Relaxed structures from a DFT study of W on Nb's site at the 1/2⟨111⟩ screw dislocation in Nb (Im-3m)

They can include metastable forms and reference structures, such as a clean host or a free molecule. Learned potentials proposed many of the starting structures, and made any amorphous part.

The defect in the dipole's cell (Nb404W), relaxed in PBEsol with the first 222 atoms held:
405
Lattice="20.0833 -20.8592 1.4861 20.0833 20.8592 -1.4861 0 0 8.5031" pbc="T T T"
Nb 20.99 17.399 -1.175
Nb 11.526 10.426 -0.655
Nb 15.645 8.146 -0.403
Nb 15.648 12.7 -0.422
Nb 19.699 5.807 -0.261
Nb 19.711 10.424 -0.332
Nb 19.703 15.042 -0.294
Nb 15.62 3.591 -0.241
Nb 19.57 1.177 -0.067
Nb 6.013 5.881 -0.106
Nb 19.572 19.676 -0.13
Nb 15.473 -1.025 0.122
Nb 10.142 3.651 0.221
Nb 10.147 8.156 0.206
Nb 27.484 -3.616 0.392
Nb 4.822 -1.022 0.353
Nb 14.277 5.873 0.534
Nb 14.278 10.423 0.451
Nb 18.362 8.129 0.621
Nb 18.365 12.718 0.604
Nb 22.359 15.099 0.624
Nb 8.775 1.329 0.714
Nb 4.669 3.598 0.686
Nb 18.322 17.317 0.713
Nb 31.622 -5.887 0.841
Nb 18.316 3.533 0.764
Nb 22.243 1.089 0.862
Nb 14.212 1.311 0.86
Nb 18.139 -1.093 1.017
Nb 8.76 5.883 1.038
Nb 22.065 -3.538 1.114
Nb 35.714 -3.602 1.193
Nb 3.562 -3.392 1.203
Nb 7.447 -1.036 1.178
Nb 22.019 -8.134 1.258
Nb 26.105 -5.878 1.344
Nb 12.903 8.155 1.34
Nb 12.908 12.694 1.323
Nb 26.103 -10.428 1.428
Nb 3.401 1.272 1.47
Nb 12.898 3.611 1.486
Nb 17.011 10.423 1.508
Nb 17.003 5.857 1.586
Nb 21.047 12.747 1.558
Nb 17.01 14.989 1.551
Nb 30.235 -8.16 1.673
Nb 30.24 -3.655 1.658
Nb 10.145 -1.034 1.655
Nb 20.987 3.453 1.705
Nb 20.99 17.399 1.659
Nb 16.892 1.268 1.823
Nb 7.389 3.617 1.793
Nb 20.811 -1.182 1.946
Nb 20.809 -19.681 2.008
Nb 34.369 -5.885 1.985
Nb 20.682 -5.812 2.14
Nb 24.762 -3.595 2.12
Nb 12.847 -1.041 2.131
Nb 11.53 5.879 2.225
Nb 11.526 10.426 2.18
Nb 24.733 -12.705 2.3
Nb 24.736 -8.151 2.282
Nb 2.158 -1.094 2.29
Nb 6.077 1.315 2.434
Nb 15.645 8.146 2.431
Nb 15.648 12.7 2.413
Nb 28.855 -10.43 2.534
Nb 28.852 -5.884 2.488
Nb 19.711 10.424 2.502
Nb 19.703 15.042 2.541
Nb 11.511 1.324 2.578
Nb 15.62 3.591 2.593
Nb 19.699 5.807 2.573
Nb 6.013 5.881 2.729
Nb 19.572 19.676 2.705
Nb 19.57 1.177 2.767
Nb 32.993 -3.622 2.92
Nb 23.49 -1.273 2.89
Nb 19.394 -3.457 3.008
Nb 15.473 -1.025 2.956
Nb 10.147 8.156 3.04
Nb 23.378 -5.862 3.127
Nb 10.142 3.651 3.055
Nb 23.371 -14.994 3.162
Nb 23.37 -10.428 3.205
Nb 27.484 -3.616 3.227
Nb 4.822 -1.022 3.187
Nb 14.278 10.423 3.285
Nb 27.473 -12.699 3.39
Nb 27.478 -8.159 3.373
Nb 14.277 5.873 3.369
Nb 18.365 12.718 3.439
Nb 8.775 1.329 3.548
Nb 4.669 3.598 3.52
Nb 18.362 8.129 3.456
Nb 22.359 15.099 3.459
Nb 18.322 17.317 3.547
Nb 18.316 3.533 3.599
Nb 31.622 -5.887 3.676
Nb 22.243 1.089 3.696
Nb 14.212 1.311 3.694
Nb 22.065 -3.538 3.949
Nb 18.139 -1.093 3.851
Nb 8.76 5.883 3.872
Nb 22.059 -17.322 4
Nb 35.714 -3.602 4.027
Nb 3.562 -3.392 4.038
Nb 7.447 -1.036 4.012
Nb 22.019 -8.134 4.092
Nb 26.105 -5.878 4.179
Nb 12.903 8.155 4.175
Nb 12.908 12.694 4.157
Nb 26.103 -10.428 4.262
Nb 3.401 1.272 4.305
Nb 12.898 3.611 4.321
Nb 17.011 10.423 4.342
Nb 17.003 5.857 4.421
Nb 21.047 12.747 4.392
Nb 17.01 14.989 4.386
Nb 30.235 -8.16 4.508
Nb 30.24 -3.655 4.492
Nb 10.145 -1.034 4.489
Nb 20.987 3.453 4.539
Nb 20.99 17.399 4.494
Nb 7.389 3.617 4.627
Nb 16.892 1.268 4.657
Nb 20.809 -19.681 4.843
Nb 34.369 -5.885 4.819
Nb 20.811 -1.182 4.78
Nb 20.682 -5.812 4.975
Nb 24.762 -3.596 4.954
Nb 12.847 -1.041 4.966
Nb 11.526 10.426 5.014
Nb 24.733 -12.705 5.135
Nb 24.736 -8.151 5.116
Nb 2.158 -1.094 5.124
Nb 11.53 5.879 5.059
Nb 15.648 12.7 5.247
Nb 28.852 -5.884 5.322
Nb 6.077 1.315 5.268
Nb 15.645 8.146 5.265
Nb 19.711 10.424 5.336
Nb 28.855 -10.43 5.368
Nb 11.511 1.324 5.412
Nb 15.62 3.591 5.428
Nb 19.699 5.807 5.407
Nb 19.703 15.042 5.375
Nb 19.572 19.676 5.539
Nb 19.57 1.177 5.602
Nb 6.013 5.881 5.563
Nb 23.49 -1.273 5.725
Nb 32.993 -3.622 5.755
Nb 19.394 -3.457 5.843
Nb 15.473 -1.025 5.79
Nb 10.142 3.651 5.89
Nb 10.147 8.156 5.874
Nb 23.371 -14.994 5.996
Nb 23.37 -10.427 6.039
Nb 23.378 -5.862 5.961
Nb 4.822 -1.022 6.022
Nb 27.484 -3.616 6.061
Nb 14.278 10.423 6.12
Nb 27.473 -12.699 6.225
Nb 27.478 -8.159 6.207
Nb 14.277 5.873 6.203
Nb 18.362 8.129 6.29
Nb 18.365 12.718 6.273
Nb 22.359 15.099 6.293
Nb 8.775 1.329 6.382
Nb 18.316 3.533 6.433
Nb 4.669 3.598 6.355
Nb 18.322 17.317 6.382
Nb 31.622 -5.887 6.51
Nb 22.243 1.089 6.53
Nb 14.212 1.311 6.529
Nb 18.139 -1.093 6.686
Nb 8.76 5.883 6.706
Nb 22.059 -17.322 6.834
Nb 22.065 -3.538 6.783
Nb 7.447 -1.036 6.847
Nb 22.019 -8.134 6.926
Nb 35.714 -3.602 6.861
Nb 3.562 -3.392 6.872
Nb 26.105 -5.878 7.013
Nb 12.903 8.155 7.009
Nb 12.908 12.694 6.991
Nb 26.103 -10.428 7.097
Nb 3.401 1.272 7.139
Nb 12.898 3.611 7.155
Nb 17.011 10.423 7.177
Nb 21.047 12.747 7.226
Nb 17.01 14.989 7.22
Nb 30.235 -8.16 7.342
Nb 30.24 -3.655 7.327
Nb 10.145 -1.034 7.324
Nb 17.003 5.857 7.255
Nb 20.987 3.453 7.373
Nb 16.892 1.268 7.491
Nb 7.389 3.617 7.461
Nb 20.811 -1.182 7.614
Nb 20.809 -19.681 7.677
Nb 34.369 -5.885 7.653
Nb 20.682 -5.812 7.809
Nb 24.762 -3.595 7.789
Nb 12.847 -1.041 7.8
Nb 11.53 5.879 7.894
Nb 24.733 -12.705 7.969
Nb 24.736 -8.151 7.951
Nb 2.158 -1.094 7.958
Nb 6.077 1.315 8.103
Nb 28.855 -10.43 8.202
Nb 28.852 -5.884 8.157
Nb 11.511 1.324 8.247
Nb 32.993 -3.622 8.589
Nb 23.49 -1.273 8.559
Nb 19.394 -3.457 8.677
Nb 23.371 -14.994 8.831
Nb 23.378 -5.862 8.795
Nb 23.37 -10.427 8.874
Nb 27.478 -8.159 9.042
Nb 27.473 -12.699 9.059
Nb 22.059 -17.322 9.669
Nb 27.618 10.424 -0.599
Nb 23.689 8.08 -0.384
Nb 23.691 12.772 -0.396
Nb 34.173 3.375 -0.15
Nb 30.24 1.035 0.218
Nb 30.251 5.764 0.191
Nb 36.979 -1.275 0.408
Nb 26.314 8.072 0.431
Nb 26.313 12.782 0.426
Nb 11.457 -8.095 0.643
Nb 11.462 -3.389 0.557
Nb 26.297 3.37 0.582
Nb 22.373 10.426 0.584
Nb 32.934 1.039 0.701
Nb 36.818 3.39 0.678
Nb 22.358 5.752 0.652
Nb 7.537 -5.729 0.916
Nb 26.17 -1.315 1.019
Nb 32.848 5.731 0.961
Nb 18.023 -5.759 1.225
Nb 31.606 -1.33 1.166
Nb 28.932 8.08 1.222
Nb 18.023 -15.102 1.26
Nb 22.017 -12.723 1.275
Nb 18.01 -10.431 1.298
Nb 14.087 -3.374 1.293
Nb 28.925 3.387 1.314
Nb 14.07 -8.085 1.438
Nb 25.004 10.425 1.432
Nb 14.05 -12.788 1.453
Nb 35.558 1.019 1.526
Nb 24.996 5.723 1.496
Nb 24.992 15.132 1.474
Nb 21.046 8.103 1.571
Nb 10.165 -10.463 1.666
Nb 10.147 -5.744 1.671
Nb 24.909 1.021 1.756
Nb 31.552 3.391 1.942
Nb 6.207 -3.371 2.03
Nb 31.549 8.079 1.975
Nb 16.736 -3.393 2.119
Nb 28.873 -1.329 2.137
Nb 20.679 -15.048 2.174
Nb 20.671 -10.428 2.212
Nb 27.622 10.425 2.234
Nb 16.698 -12.776 2.278
Nb 16.689 -8.087 2.26
Nb 34.303 -1.318 2.279
Nb 27.626 5.725 2.285
Nb 12.761 -5.734 2.42
Nb 38.222 1.09 2.424
Nb 23.689 8.08 2.449
Nb 23.692 12.772 2.438
Nb 12.764 -10.443 2.47
Nb 27.537 1.038 2.58
Nb 23.647 3.387 2.591
Nb 8.844 -8.09 2.702
Nb 34.175 3.369 2.687
Nb 8.832 -3.385 2.768
Nb 30.237 5.742 3.038
Nb 19.391 -17.404 3.056
Nb 19.336 -8.107 3.142
Nb 30.241 1.035 3.051
Nb 15.389 -15.131 3.242
Nb 19.336 -12.752 3.16
Nb 15.388 -5.727 3.211
Nb 36.98 -1.276 3.242
Nb 15.378 -10.437 3.279
Nb 26.308 8.071 3.269
Nb 26.312 12.781 3.259
Nb 11.462 -3.388 3.392
Nb 26.296 3.369 3.415
Nb 22.373 10.426 3.417
Nb 11.457 -8.096 3.477
Nb 32.932 1.037 3.537
Nb 36.819 3.389 3.513
Nb 22.358 5.752 3.485
Nb 7.537 -5.728 3.751
Nb 32.844 5.729 3.798
Nb 26.17 -1.315 3.853
Nb 31.606 -1.33 4.001
Nb 18.023 -15.104 4.093
Nb 22.016 -12.723 4.11
Nb 18.01 -10.429 4.131
Nb 18.023 -5.758 4.06
Nb 14.088 -3.374 4.127
Nb 28.921 3.384 4.149
Nb 28.924 8.08 4.056
Nb 14.073 -12.788 4.296
Nb 14.072 -8.079 4.275
Nb 24.992 5.721 4.331
Nb 25.001 10.427 4.268
Nb 24.993 15.131 4.308
Nb 35.558 1.02 4.361
Nb 21.045 8.103 4.406
Nb 10.152 -10.44 4.513
Nb 10.148 -5.743 4.503
Nb 24.91 1.021 4.591
Nb 31.55 3.391 4.779
Nb 6.207 -3.37 4.864
Nb 31.535 8.078 4.871
Nb 20.678 -15.048 5.009
Nb 20.67 -10.428 5.048
Nb 16.736 -3.392 4.953
Nb 28.873 -1.328 4.972
Nb 16.694 -12.776 5.112
Nb 16.69 -8.086 5.095
Nb 34.304 -1.319 5.114
Nb 27.622 5.728 5.121
Nb 27.619 10.421 5.07
Nb 12.762 -10.441 5.308
Nb 12.76 -5.731 5.256
Nb 38.223 1.089 5.258
Nb 23.688 8.08 5.284
Nb 23.691 12.772 5.273
Nb 27.536 1.038 5.415
Nb 23.646 3.387 5.426
Nb 8.84 -8.086 5.536
Nb 34.172 3.372 5.521
Nb 8.832 -3.385 5.603
Nb 19.39 -17.404 5.89
Nb 30.239 1.037 5.887
Nb 30.234 5.744 5.876
Nb 19.334 -12.752 5.994
Nb 19.335 -8.107 5.976
Nb 15.387 -5.727 6.046
Nb 15.386 -15.134 6.079
Nb 15.375 -10.434 6.115
Nb 36.98 -1.275 6.077
Nb 26.303 8.071 6.103
Nb 26.313 12.78 6.093
Nb 11.462 -3.388 6.227
Nb 26.296 3.37 6.25
Nb 11.457 -8.097 6.313
Nb 36.818 3.389 6.346
Nb 22.357 5.752 6.32
Nb 22.372 10.426 6.253
Nb 32.934 1.038 6.37
Nb 7.536 -5.727 6.585
Nb 32.833 5.753 6.645
Nb 26.17 -1.315 6.687
Nb 31.606 -1.329 6.835
Nb 18.02 -15.102 6.928
Nb 22.015 -12.723 6.944
Nb 18.023 -5.758 6.894
Nb 28.946 8.08 6.898
Nb 18.007 -10.431 6.967
Nb 14.088 -3.373 6.962
Nb 28.923 3.389 6.986
Nb 14.066 -12.788 7.13
Nb 14.069 -8.082 7.11
Nb 25.002 10.425 7.101
Nb 24.993 15.131 7.143
Nb 35.557 1.021 7.195
Nb 24.993 5.723 7.165
Nb 21.044 8.103 7.241
Nb 10.148 -5.746 7.339
Nb 10.15 -10.442 7.35
Nb 24.909 1.022 7.425
Nb 31.551 3.389 7.612
Nb 6.208 -3.371 7.699
W 31.542 8.079 7.675
Nb 20.678 -15.047 7.843
Nb 16.736 -3.392 7.787
Nb 28.873 -1.327 7.805
Nb 16.688 -12.776 7.95
Nb 20.67 -10.428 7.881
Nb 16.689 -8.087 7.928
Nb 34.303 -1.318 7.948
Nb 27.622 5.726 7.954
Nb 12.761 -5.733 8.088
Nb 38.222 1.09 8.092
Nb 12.749 -10.465 8.155
Nb 27.537 1.04 8.248
Nb 23.646 3.388 8.261
Nb 8.842 -8.092 8.373
Nb 8.832 -3.386 8.437
Nb 19.391 -17.403 8.724
Nb 19.335 -12.752 8.827
Nb 19.336 -8.108 8.81
Nb 15.391 -15.133 8.912
Nb 15.38 -10.434 8.949
Nb 15.387 -5.73 8.88

The defect in the dipole's cell (Nb404W), relaxed in PBEsol with the first 222 atoms held:
405
Lattice="20.0833 -20.8592 1.4861 20.0833 20.8592 -1.4861 0 0 8.5031" pbc="T T T"
Nb 20.99 17.399 -1.175
Nb 27.617 10.427 -0.593
Nb 15.645 8.146 -0.403
Nb 23.689 8.079 -0.38
Nb 15.648 12.7 -0.422
Nb 23.69 12.772 -0.394
Nb 19.711 10.424 -0.332
Nb 19.703 15.042 -0.294
Nb 34.175 3.365 -0.151
Nb 15.62 3.591 -0.241
Nb 6.013 5.881 -0.106
Nb 19.572 19.676 -0.13
Nb 10.142 3.651 0.221
Nb 36.981 -1.276 0.408
Nb 4.822 -1.022 0.353
Nb 26.309 8.07 0.441
Nb 26.31 12.783 0.428
Nb 14.277 5.873 0.534
Nb 14.278 10.423 0.451
Nb 11.457 -8.085 0.644
Nb 11.462 -3.385 0.558
Nb 18.362 8.129 0.621
Nb 22.372 10.425 0.586
Nb 18.365 12.718 0.604
Nb 22.359 15.099 0.624
Nb 8.775 1.329 0.714
Nb 36.821 3.387 0.676
Nb 4.669 3.598 0.686
Nb 18.322 17.317 0.713
Nb 7.535 -5.726 0.917
Nb 14.212 1.311 0.86
Nb 32.847 5.721 0.962
Nb 8.76 5.883 1.038
Nb 3.562 -3.392 1.203
Nb 7.447 -1.036 1.178
Nb 28.925 8.08 1.235
Nb 18.022 -15.104 1.255
Nb 12.903 8.155 1.34
Nb 14.072 -8.076 1.438
Nb 25.001 10.426 1.438
Nb 14.071 -12.788 1.451
Nb 35.56 1.017 1.526
Nb 3.401 1.272 1.47
Nb 12.898 3.611 1.486
Nb 17.011 10.423 1.508
Nb 24.991 15.132 1.475
Nb 17.003 5.857 1.586
Nb 21.045 8.102 1.573
Nb 21.047 12.747 1.558
Nb 17.01 14.989 1.551
Nb 10.149 -10.432 1.682
Nb 10.148 -5.739 1.67
Nb 10.145 -1.034 1.655
Nb 20.99 17.399 1.659
Nb 7.389 3.617 1.793
Nb 20.809 -19.681 2.008
Nb 6.207 -3.37 2.03
Nb 31.542 8.079 2.007
Nb 12.847 -1.041 2.131
Nb 20.678 -15.047 2.173
Nb 11.53 5.879 2.225
Nb 27.617 10.427 2.242
Nb 16.691 -12.777 2.273
Nb 2.158 -1.094 2.29
Nb 12.761 -5.727 2.421
Nb 38.224 1.089 2.424
Nb 6.077 1.315 2.434
Nb 15.645 8.146 2.431
Nb 15.648 12.7 2.413
Nb 23.69 12.772 2.44
Nb 12.764 -10.432 2.472
Nb 23.689 8.079 2.455
Nb 19.711 10.424 2.502
Nb 19.703 15.042 2.541
Nb 11.511 1.324 2.578
Nb 15.62 3.591 2.593
Nb 8.84 -8.084 2.707
Nb 34.175 3.365 2.683
Nb 6.013 5.881 2.729
Nb 19.572 19.676 2.705
Nb 8.831 -3.384 2.768
Nb 19.392 -17.403 3.054
Nb 10.142 3.651 3.055
Nb 15.39 -15.137 3.239
Nb 23.371 -14.994 3.162
Nb 36.981 -1.276 3.243
Nb 4.822 -1.022 3.187
Nb 15.38 -10.431 3.275
Nb 26.309 8.07 3.276
Nb 14.278 10.423 3.285
Nb 26.31 12.783 3.262
Nb 11.462 -3.385 3.392
Nb 14.277 5.873 3.369
Nb 22.372 10.425 3.42
Nb 18.365 12.718 3.439
Nb 11.457 -8.085 3.478
Nb 8.775 1.329 3.548
Nb 36.821 3.387 3.51
Nb 4.669 3.598 3.52
Nb 18.362 8.129 3.456
Nb 22.359 15.099 3.459
Nb 18.322 17.317 3.547
Nb 14.212 1.311 3.694
Nb 7.535 -5.726 3.752
Nb 32.847 5.721 3.796
Nb 8.76 5.883 3.872
Nb 22.059 -17.322 4
Nb 3.562 -3.392 4.038
Nb 7.447 -1.036 4.012
Nb 18.022 -15.104 4.089
Nb 28.925 8.08 4.069
Nb 12.903 8.155 4.175
Nb 14.071 -12.788 4.286
Nb 14.072 -8.076 4.272
Nb 3.401 1.272 4.305
Nb 12.898 3.611 4.321
Nb 17.011 10.423 4.342
Nb 25.001 10.426 4.272
Nb 24.991 15.132 4.309
Nb 35.56 1.017 4.36
Nb 17.003 5.857 4.421
Nb 21.044 8.102 4.407
Nb 21.047 12.747 4.392
Nb 17.01 14.989 4.386
Nb 10.149 -10.432 4.517
Nb 10.148 -5.739 4.504
Nb 10.145 -1.034 4.489
Nb 20.99 17.399 4.494
Nb 7.389 3.617 4.627
Nb 20.809 -19.681 4.843
Nb 31.542 8.079 4.841
Nb 6.207 -3.37 4.864
Nb 20.678 -15.047 5.007
Nb 12.847 -1.041 4.966
Nb 16.691 -12.777 5.107
Nb 2.158 -1.094 5.124
Nb 11.53 5.879 5.059
Nb 27.617 10.427 5.076
Nb 15.648 12.7 5.247
Nb 12.764 -10.432 5.306
Nb 12.761 -5.727 5.255
Nb 38.224 1.089 5.258
Nb 6.077 1.315 5.268
Nb 15.645 8.146 5.265
Nb 23.689 8.079 5.289
Nb 19.711 10.424 5.336
Nb 23.69 12.772 5.275
Nb 11.511 1.324 5.412
Nb 15.62 3.591 5.428
Nb 19.703 15.042 5.375
Nb 8.84 -8.084 5.541
Nb 34.175 3.365 5.518
Nb 19.572 19.676 5.539
Nb 8.831 -3.384 5.602
Nb 6.013 5.881 5.563
Nb 19.392 -17.404 5.888
Nb 10.142 3.651 5.89
Nb 23.371 -14.994 5.996
Nb 4.822 -1.022 6.022
Nb 15.39 -15.137 6.073
Nb 15.38 -10.431 6.11
Nb 36.981 -1.276 6.077
Nb 26.309 8.07 6.11
Nb 14.278 10.423 6.12
Nb 26.31 12.783 6.096
Nb 11.462 -3.385 6.226
Nb 14.277 5.873 6.203
Nb 11.457 -8.085 6.313
Nb 36.821 3.387 6.344
Nb 18.362 8.129 6.29
Nb 22.372 10.425 6.254
Nb 18.365 12.718 6.273
Nb 22.359 15.099 6.293
Nb 8.775 1.329 6.382
Nb 4.669 3.598 6.355
Nb 18.322 17.317 6.382
Nb 14.212 1.311 6.529
Nb 7.535 -5.726 6.586
Nb 32.847 5.721 6.63
Nb 8.76 5.883 6.706
Nb 22.059 -17.322 6.834
Nb 7.447 -1.036 6.847
Nb 18.022 -15.104 6.923
Nb 3.562 -3.392 6.872
Nb 28.925 8.08 6.903
Nb 12.903 8.155 7.009
Nb 14.071 -12.788 7.12
Nb 14.072 -8.075 7.106
Nb 3.401 1.272 7.139
Nb 25.001 10.426 7.107
Nb 24.991 15.132 7.143
Nb 35.56 1.017 7.195
Nb 12.898 3.611 7.155
Nb 21.045 8.102 7.242
Nb 17.011 10.423 7.177
Nb 21.047 12.747 7.226
Nb 17.01 14.989 7.22
Nb 10.148 -5.739 7.339
Nb 10.145 -1.034 7.324
Nb 17.003 5.857 7.255
Nb 10.149 -10.432 7.351
Nb 7.389 3.617 7.461
Nb 20.809 -19.681 7.677
Nb 6.207 -3.37 7.699
Nb 31.542 8.079 7.675
Nb 20.678 -15.047 7.841
Nb 12.847 -1.041 7.8
Nb 16.691 -12.777 7.942
Nb 11.53 5.879 7.894
Nb 2.158 -1.094 7.958
Nb 12.764 -10.432 8.14
Nb 12.761 -5.727 8.089
Nb 38.224 1.089 8.092
Nb 6.077 1.315 8.103
Nb 11.511 1.324 8.247
Nb 8.84 -8.084 8.375
Nb 8.831 -3.384 8.437
Nb 19.392 -17.403 8.723
Nb 23.371 -14.994 8.831
Nb 15.39 -15.137 8.907
Nb 15.38 -10.431 8.944
Nb 22.059 -17.322 9.669
Nb 11.526 10.427 -0.657
Nb 19.699 5.807 -0.261
Nb 23.642 3.385 -0.235
Nb 19.572 1.176 -0.063
Nb 15.476 -1.026 0.121
Nb 30.234 1.027 0.226
Nb 30.234 5.733 0.209
Nb 10.146 8.157 0.204
Nb 27.451 -3.611 0.373
Nb 26.292 3.363 0.589
Nb 32.933 1.03 0.701
Nb 22.357 5.752 0.655
Nb 31.617 -5.886 0.838
Nb 18.316 3.532 0.766
Nb 22.239 1.091 0.867
Nb 26.163 -1.316 1.022
Nb 18.144 -1.096 1.018
Nb 22.077 -3.535 1.114
Nb 18.032 -5.755 1.224
Nb 35.712 -3.602 1.192
Nb 31.603 -1.335 1.164
Nb 22.016 -12.722 1.275
Nb 18.01 -10.429 1.294
Nb 22.023 -8.129 1.255
Nb 26.1 -5.869 1.332
Nb 14.09 -3.372 1.293
Nb 28.92 3.379 1.323
Nb 12.906 12.696 1.32
Nb 26.102 -10.425 1.423
Nb 24.993 5.72 1.504
Nb 30.23 -8.158 1.667
Nb 30.231 -3.654 1.65
Nb 20.986 3.453 1.709
Nb 24.903 1.017 1.763
Nb 16.892 1.266 1.824
Nb 20.818 -1.184 1.949
Nb 31.55 3.378 1.946
Nb 34.367 -5.885 1.983
Nb 20.693 -5.807 2.139
Nb 24.76 -3.588 2.089
Nb 16.739 -3.392 2.118
Nb 28.862 -1.333 2.136
Nb 20.671 -10.428 2.211
Nb 11.527 10.427 2.176
Nb 24.732 -12.703 2.299
Nb 16.696 -8.083 2.258
Nb 24.735 -8.145 2.276
Nb 34.303 -1.32 2.278
Nb 27.621 5.72 2.294
Nb 28.854 -10.43 2.529
Nb 28.845 -5.881 2.48
Nb 27.533 1.035 2.591
Nb 23.643 3.387 2.598
Nb 19.699 5.807 2.574
Nb 19.569 1.176 2.77
Nb 32.991 -3.621 2.919
Nb 23.491 -1.273 2.902
Nb 19.397 -3.458 3.011
Nb 15.475 -1.026 2.955
Nb 30.234 5.733 3.044
Nb 10.147 8.156 3.039
Nb 19.34 -8.105 3.139
Nb 23.385 -5.856 3.124
Nb 30.234 1.027 3.06
Nb 19.334 -12.752 3.156
Nb 23.37 -10.426 3.203
Nb 15.391 -5.726 3.21
Nb 27.475 -3.615 3.221
Nb 27.472 -12.699 3.388
Nb 27.476 -8.16 3.367
Nb 26.292 3.364 3.424
Nb 32.933 1.03 3.535
Nb 22.358 5.752 3.49
Nb 18.316 3.531 3.601
Nb 31.618 -5.887 3.672
Nb 22.24 1.088 3.702
Nb 26.165 -1.322 3.859
Nb 18.142 -1.096 3.853
Nb 35.713 -3.602 4.027
Nb 22.075 -3.537 3.95
Nb 31.603 -1.334 3.999
Nb 22.016 -12.721 4.11
Nb 18.01 -10.428 4.129
Nb 22.021 -8.134 4.089
Nb 18.029 -5.756 4.06
Nb 14.089 -3.372 4.128
Nb 26.104 -5.877 4.167
Nb 28.92 3.379 4.158
Nb 12.907 12.695 4.155
Nb 26.102 -10.428 4.259
Nb 24.993 5.719 4.339
Nb 30.233 -8.161 4.503
Nb 30.236 -3.656 4.485
Nb 20.986 3.452 4.543
Nb 24.907 1.015 4.6
Nb 16.892 1.266 4.659
Nb 34.367 -5.885 4.818
Nb 20.816 -1.187 4.785
Nb 31.55 3.378 4.78
Nb 20.671 -10.428 5.046
Nb 20.693 -5.808 4.974
Nb 24.766 -3.601 4.984
Nb 16.739 -3.392 4.953
Nb 28.863 -1.334 4.972
Nb 11.526 10.426 5.012
Nb 24.733 -12.704 5.134
Nb 16.695 -8.083 5.093
Nb 24.74 -8.146 5.112
Nb 34.303 -1.321 5.113
Nb 27.621 5.721 5.129
Nb 28.845 -5.885 5.317
Nb 28.854 -10.431 5.364
Nb 27.532 1.029 5.425
Nb 23.643 3.383 5.434
Nb 19.699 5.806 5.409
Nb 19.572 1.174 5.606
Nb 23.495 -1.28 5.736
Nb 32.991 -3.621 5.753
Nb 19.402 -3.458 5.844
Nb 15.475 -1.026 5.791
Nb 30.233 1.028 5.895
Nb 30.234 5.733 5.878
Nb 10.147 8.155 5.873
Nb 19.334 -12.751 5.99
Nb 23.371 -10.424 6.038
Nb 19.343 -8.103 5.975
Nb 23.388 -5.856 5.961
Nb 15.391 -5.726 6.045
Nb 27.477 -3.619 6.06
Nb 27.473 -12.699 6.224
Nb 27.478 -8.163 6.201
Nb 26.292 3.363 6.257
Nb 22.357 5.751 6.324
Nb 32.933 1.03 6.37
Nb 18.316 3.532 6.435
Nb 31.617 -5.887 6.506
Nb 22.244 1.082 6.538
Nb 26.154 -1.344 6.708
Nb 18.143 -1.097 6.686
Nb 22.102 -3.539 6.798
Nb 31.602 -1.334 6.833
Nb 22.016 -12.722 6.944
Nb 22.025 -8.128 6.926
Nb 18.03 -5.754 6.892
Nb 35.712 -3.602 6.861
Nb 18.01 -10.428 6.963
Nb 26.091 -5.853 7.01
Nb 14.089 -3.372 6.962
Nb 28.919 3.377 6.993
Nb 12.906 12.695 6.989
Nb 26.104 -10.426 7.092
Nb 24.992 5.719 7.173
Nb 30.232 -8.161 7.336
Nb 30.231 -3.656 7.321
Nb 24.907 1.016 7.433
Nb 20.987 3.451 7.377
Nb 16.893 1.267 7.493
Nb 20.816 -1.184 7.619
Nb 31.55 3.378 7.615
Nb 34.366 -5.885 7.653
Nb 20.692 -5.808 7.808
W 24.765 -3.592 7.788
Nb 16.741 -3.392 7.786
Nb 28.866 -1.331 7.806
Nb 20.672 -10.426 7.88
Nb 16.696 -8.083 7.927
Nb 24.738 -8.149 7.946
Nb 34.303 -1.321 7.947
Nb 24.733 -12.703 7.968
Nb 27.62 5.72 7.962
Nb 28.854 -10.43 8.198
Nb 28.844 -5.882 8.15
Nb 27.53 1.03 8.257
Nb 32.988 -3.621 8.587
Nb 23.506 -1.295 8.562
Nb 19.404 -3.457 8.677
Nb 19.334 -12.752 8.825
Nb 19.343 -8.106 8.81
Nb 23.399 -5.832 8.778
Nb 23.369 -10.424 8.873
Nb 15.391 -5.726 8.879
Nb 27.474 -8.155 9.033
Nb 27.473 -12.699 9.058
